First-principles data

Within r²SCAN, a strontium–lithium defect pair (Sr_Hf–Li_i) in monoclinic hafnium oxide in P2_1/c, #14 (net magnetization 0 μB (q = +1), 1 μB (q = 0)) (remark: one charge is never the lowest (negative U); the host also self-traps holes; such energies were too low in their lab check) is found to have a vertical photoionization energy for hole emission from charge state +1 of 4.44 eV.

Within RPBE at r2SCAN's lattice, C on Si's site next to N on C's site in 4H-SiC in P63mc (4H polytype, charge 0, Cs symmetry) is found to have a mean C–C distance (defect C to 3 neighbours) of 1.563 Å and an average distance between the defect N atom and 3 neighboring Si atoms of 1.778 Å.

Within HSE06//r2SCAN+rVV10, the reaction H2O(g) → O(surface) + H2(g) on Ge(111), with one H on each top Ge atom, after adsorbing 1.6 O per nm² (1.25 nm² cell) (remark: r2SCAN+rVV10 missed its lab check on metals) is found to have a coverage-averaged reaction energy, 0 → this coverage of 0.14 eV.

monolayer Ga2S2Se in the α-In2Se3 structure with atomic sequence S–Ga–S–Ga–Se from bottom to top (relative to the fourfold-metal-below polar form, a polar AbBaC stacking on its own relaxed lattice) was studied in r²SCAN (remark: not checked against measurements), where its energy relative to the polar phase equals 7.32 meV per 5-atom cell.

Within r2SCAN-D4//ωB97X-D3(BJ), the gas-phase dissociative electron attachment e⁻ + NiH(dmamp) → Ni(dmamp) + H⁻ (dmamp: 1-dimethylamino-2-methyl-2-propoxo) (remark: not checked against measurements) is found to have a thermodynamic threshold (T = 0 K) of 2.32 eV.

Within r2SCAN ΔSCF, Ta on Zr's site next to a vacancy of O in monoclinic ZrO2 in P21/c (charge -3, on the O site with 3 Zr at 2.05 to 2.16 Å, atom: Zr with 6 O at 2.14 to 2.53 Å and 1 Ta at 2.77 Å, 1.9 Å from the defect) (remark: such values missed their lab check, which had only other elements; less sure, as charge may have moved towards the hole) is found to have a Zr 3d binding energy shift with respect to the pristine bulk of -3.19 eV and a screening contribution to the Zr 3d binding-energy shift with respect to the pristine crystal of -1.19 eV.

Within ωB97M-V/SMD//B3LYP-D4, the cleavage of the Ge–Si bond by aqueous F⁻ in the GeH2F-SiH3 cluster model of SiGe (explicit solvation by 3 extra waters, 1 molar etchant, direct channel, not via an adduct) (remark: this method missed its lab check; the change with temperature is unreliable; ωB97M-V's barriers for Ge and SiGe are far above those from measured etch rates) is found to have a Gibbs energy of activation at 80 °C taken as the largest increase from the reactants or any preceding minimum of 153.2 kJ/mol and a log10 of the pseudo-first-order Eyring rate constant per bond in s⁻¹ at 80 °C and 1 mol/L etchant of -9.8.

Within ωB97X-D3(BJ), the reactant complex of the gas-phase protolysis CoCl2 + HN(CH3)2 → Co(N(CH3)2)Cl + HCl (quartet) is found to have a d(Co–Cl) for the bond broken by the reaction of 2.16 Å, a Co-Cl MBO (bond broken on reaction) of 0.97, a d(H–N) for the bond broken by the reaction of 1.02 Å, a H-N MBO (bond broken on reaction) of 0.96, a Co–N distance (bond formed in the reaction) of 2.07 Å and a Co-N Mayer bond order (bond formed by the reaction) of 0.45.

H adatom on Ir(211) already carrying 7.3 CO species/nm² (supercell area of 1.09 nm²) was studied in rev-vdW-DF2 (remark: this method missed its lab check on clean surfaces; the layer rearranges into a lower form than its reference), where its formation energy relative to H2(g) equals -0.50 eV and its adsorption energy difference from the bare surface (positive if weaker) equals 0.26 eV.

thallium-doped GaAs (F-43m) with a dopant concentration of 6.9×10²⁰ atoms/cm³ (3.12% of the gallium replaced) (non-SOC calculation, ordered array of neutral impurities, host at its undoped r2SCAN lattice constants) was studied in TASK on r2SCAN geometries (remark: not checked against measurements), where its no. of free carriers per dopant (host conduction or valence band) equals 0.00.

Within rev-vdW-DF2, the decomposition of adsorbed SiH3Cl to adsorbed SiH2Cl and adsorbed H on silicon-terminated TaSi2(10-12) with 11.8 preadsorbed silicon atoms per square nanometer (supercell area of 1.53 nm²) (remark: this method missed its lab check on clean surfaces' barriers; it binds differently on the clean surface) is found to have a change in apparent activation energy relative to the clean surface, both measured from the gas phase of 1.03 eV.

Within r2SCAN+rVV10, the reaction MgI* + F* + SiI4(g) → MgI2* + SiFI3(g) at a top Mg atom (originally bonded to 5 F) on MgF2(110) (1.58 nm² supercell) (remark: not checked against measurements; a state may be metastable) is found to have a reaction energy of the ligand's uptake of 0.69 eV.

Within ωB97X-D3(BJ), the transition state of the gas-phase reaction Ti(N(CH3)2)4 + Si(NH2)4 → Ti(N(CH3)2)3(NH2) + Si(NH2)3(N(CH3)2) (singlet path, step 2 of 2; second reactant: a molecular model of an amino group; surface modeled: silicon nitride) is found to have a d(Ti–N) for the bond broken by the reaction of 2.42 Å, a Ti-N MBO (bond broken on reaction) of 0.28, a d(Si–N) for the bond broken by the reaction of 2.64 Å, a Si-N MBO (bond broken on reaction) of 0.13, a Ti–N distance (bond formed in the reaction) of 2.00 Å and a Ti-N Mayer bond order (bond formed by the reaction) of 0.93.

A Si atom (bonded to 3 C at 1.88 Å and 1 Si at 2.15 Å; bonded to the added Si; 6.8 Å into the 4H-SiC from the interface) at Si on C's site (charge 0; 6.8 Å into the 4H-SiC from the interface) in a stack of SiO2 on a 4H-SiC(11-20) substrate was studied in PBEsol ΔSCF on HSE06 geometries (remark: atoms' shifts narrowly missed their lab check; one small model of the interface; the frozen core made Si's shifts 12% too large in test molecules), where its Si 2p binding energy shift with respect to the average in the interior of defect-free 4H-SiC equals -0.63 eV, its silicon 2p chemical shift excluding final-state screening, referred to the average photoemission line inside the defect-free SiC (4H polytype) equals -0.46 eV and its Si 2p binding energy shift due to final-state effects, relative to the average inside the 4H-SiC with the defect absent equals -0.17 eV.

Within r2SCAN+rVV10, the reaction CH3* + H* → CH4(g) (recombinative desorption) at two neighbouring top atoms (N-CH3 and N-H) on InN(000-1) with co-adsorbed H on surrounding sites (H-covered to 0.75 monolayer, 1.30 nm² periodic surface cell) (remark: not checked against measurements; its electronic state is in doubt) is found to have an energy change of reaction up to the adsorbed products of 3.41 eV and an energy of desorption of the gaseous product of 0.13 eV.

An O atom (bonded to 1 In and 2 Ga; to 1 In and 3 Ga without the defect; 3.33 Å from the defect) at an O vacancy holding one H (charge +1; as H on metal; the missing O was bonded to 1 In and 2 Ga; nearest metals Ga at 1.8 Å, Ga at 1.9 Å, In at 2.1 Å, Ga at 3.0 Å and Ga at 3.3 Å) in non-crystalline In-Ga oxide of metal composition In:Ga = 1:2 was studied in r²SCAN (remark: not checked against measurements; a learned potential made the glass; without the cell's charged background, about 0.2 eV higher per unit of positive charge; with the core hole its sign may differ), where its initial-state O 1s core-level binding energy shift relative to the O average in the defect-free film equals -0.38 eV and its O 1s binding energy shift without final-state effects, relative to the same atom in the absence of the defect equals -0.28 eV.

Within r2SCAN ΔSCF on r2SCAN+rVV10 geometries, a C atom (bonded to N and 2 C, and to Pd of the surface) of intact adsorbed aniline on bare Pd(111) (coverage 0.95 per nm²) (remark: its lab check passed, but had no case like this) is found to have a binding energy of the C 1s photoemission line (zero at the Fermi level, calibrated using one measured line) of 285.57 eV.

H interstitial in an amorphous In-La mixed oxide (In:La = 5:1 by moles of metal) (site-averaged) was studied in r²SCAN (remark: a learned potential made the glass; not checked against measurements; some of its traps are shallow in r2SCAN, and may ionise in a larger cell), where its relative energy of OH beside two trapped electrons with respect to the hydride (q = -1) equals -0.55 eV.

(CH3)2NNH2* → N(CH3)2* + NH2* on the Mo(110) surface with 2.3 (Cp) nm⁻² preadsorbed (supercell area of 1.75 nm²) was studied in harmonic transition-state theory on RPBE//rev-vdW-DF2 (remark: any barrier to entering the layer is left out; may be too fast, as any rise to the separated fragments isn't counted), where its log10 of the reactive sticking coefficient at 300 °C, neglecting site blocking by the layer equals -11.4.

an O vacancy with added 2 H near the interface of HfO2/SiO2 on Si(001) (model 2) (in the silicon, 0.0 Å away from interface 1 with SiO2, top (001) face) was studied in HSE (remark: one site in one model; one charge is only metastable; this method missed its lab check), where its thermodynamic transition level ε(+2/0) relative to the Si valence band maximum equals -0.38 eV and its thermodynamic transition level ε(+1/0) relative to the Si valence band maximum equals -1.27 eV.

Within r2SCAN+rVV10, the etch step (*O)SiF3 + Cl(g) → *O• + SiClF3(g) (Cl• breaking the last Si-O back bond, from the Si side; once the site has reacted with 2 HF) on amorphous SiO2 with 4.1×10¹⁴ F atoms/cm² (initial first coordination shell of one Si: F at 1.56, 1.57, 1.57 Å and O at 1.60 Å, in-plane cell area 1.45 nm²) (remark: one patch of a glass that a learned potential made; one site of one small amorphous model; the surface is metastable, as it has a lower form) is found to have a ZPVE correction to the activation barrier from the adsorbed state of -0.05 eV.

Within r²SCAN, a metal with a share of the trapped electrons at interstitial H (charge -1; with two electrons trapped on metals) in a-InGaZnO (In:Ga:Zn = 2:1:2) (remark: such values missed their lab check; a learned potential made the glass; some sites may ionize in a larger cell; most sites include a lasting rearrangement of the glass; most sites are probably less stable than at charge +1) is found to have a gallium-71 quadrupolar coupling magnitude C_Q averaged across 4 sites where the atom is gallium of 15.2 MHz, a lower end of the range of unsigned ⁷¹Ga quadrupole couplings C_Q at 4 such gallium sites of 8.7 MHz, a maximum absolute ⁷¹Ga quadrupolar coupling constant C_Q among 4 sites where that atom is Ga of 21.4 MHz and a ⁷¹Ga NMR C_Q magnitude spread (1σ, 4 sites where that atom is Ga) of 6.3 MHz.

Fluorine incorporated on the tellurium sublattice (FTe) in zinc telluride (charge state +1, F relaxed off-center) was studied in PBEsol (partly with r2SCAN force constants) + T-matrix (remark: not checked against measurements; the defect's scattering is probably a little low; a charged defect's resonance can depend on the cell's size), where its lowest phonon scattering resonance frequency (sharp or broad) from phase-shift analysis equals 2.3 THz.

Within G0W0@ωB97X-D3(BJ)//ωB97X-D3(BJ), gaseous Ir(O2CH)2 (name: bis(formato)iridium) (remark: not checked against measurements) is found to have an ionization energy of occupied level 1, counted from the highest, degenerate levels grouped of 8.6 eV, an ionization energy of occupied level 2, counted from the highest, degenerate levels grouped of 8.7 eV, an ionization energy of occupied level 3, counted from the highest, degenerate levels grouped of 9.2 eV, an ionization energy of occupied level 4, counted from the highest, degenerate levels grouped of 9.3 eV, an ionization energy of occupied level 5, counted from the highest, degenerate levels grouped of 9.6 eV and an ionization energy of occupied level 6, counted from the highest, degenerate levels grouped of 9.8 eV.